1. InSeF (C2/m, No. 12), ultrathin sheet, 1 monolayer: HSE06+D3 calculated bandgap 2.91 eV
2. SnPb4Si (Cm): GGA-PBEsol calculated bandgap 0.00 eV
3. FeNi4Al (C2/m), (100) surface, 15.2 Å film: PBEsol+DMFT calculated bandgap 0.00 eV
4. BaGa₃, (101̄1) surface slab, ~7 Å thick, outermost Ga replaced by Al: HSE calculated bandgap 0.00 eV
5. Cs₂PbCd₂Se₄ (C2/m, No. 12): DD-r2SCANH calculated bandgap 2.63 eV
6. Cd5S3SeTe (Imm2), (100) surface, 4.3 Å film: HSE calculated bandgap 2.34 eV
7. Sr₂Ca (I4/mmm, No. 139), (110) slab, d_slab = 11.6 Å: HSE12 calculated bandgap 0.00 eV
8. ZrAu₂Al₂, (100) surface slab, ~8 Å thick, outermost Al replaced by Sn: HSE calculated bandgap 0.00 eV
9. Rh2Ga2Ge (P-3m1), (10-10) surface, 14.3 Å film: r2SCAN+D3(BJ)-ATM calculated bandgap 0.00 eV
10. Rh2Pd3 (R-3m), (10-11) surface, 9.4 Å film: optB88-vdW calculated bandgap 0.00 eV
11. LaPd₂Ga (R3̄m, No. 166), (112̄0) slab, d_slab = 8.8 Å: WC calculated bandgap 0.00 eV
12. GaAlN2, (010) film, about 8 Å thick: HSEsol calculated bandgap 2.84 eV
13. ZrPd₅In₄ (P4/mmm, No. 123), (110) slab, d_slab = 7.1 Å: GGA-PBEsol calculated bandgap 0.00 eV
14. Ni2CuTe2S4 (Cm): HSE06+D3(BJ) calculated bandgap 0.00 eV
15. Pd4In3Al (P4/mmm), (110) surface, 8.9 Å film: HSE12 calculated bandgap 0.00 eV
16. Ba₂Cu₂SSe₂ (P1̄, No. 2): GGA-PBEsol (remark: doubtful: it relaxed to a cell whose proportions differ from the given one's by over 8%) calculated bandgap 0.87 eV
17. Co₂Ga₂Sn (P3̄m1, No. 164), (0001) slab, d_slab = 9.7 Å: HSE calculated bandgap 0.00 eV
18. In2Al3As4Bi (I-4m2): HSE calculated bandgap 0.90 eV
19. Rh₂O₃(II), (010) slab, d_slab = 10.3 Å: HSE12 calculated bandgap 1.21 eV [experimental value: bulk Rh2O3 (I, R-3c): band gap = 1.4 eV]
20. Al4InP3Sb2 (Imm2): HSE calculated bandgap 1.32 eV
21. Ba₅P₄ (Cmce, No. 64), (001) slab, d_slab = 16.7 Å: mBEEF calculated bandgap 0.93 eV
22. SrPdCuGe₂ (I4̄m2, No. 119), (100) slab, d_slab = 4.3 Å: HSE calculated bandgap 0.00 eV
23. HfNb₂B₄ (Immm, No. 71): rMS-RPBEl calculated bandgap 0.00 eV
24. Sr3CoC3P2N (Pm): GW (G0W0 from PBEsol) calculated bandgap 1.00 eV